DFT results

According to PBEsol on r2SCAN geometries, one impact of a neutral 25 eV Ar atom on initially bare monoclinic HfO2(-111), after adding 10.7 HF per nm² (0 K slab, normal-incidence trajectory whose line lies 1.26 Å from H 0.3 Å under the top and 1.79 Å from F 0.2 Å under the top, taken at the projectile's force maximum) (remark: not checked against measurements; one trajectory, not a mean) has a potential energy V (zero for the slab at rest with the projectile far away) of 8.95 eV.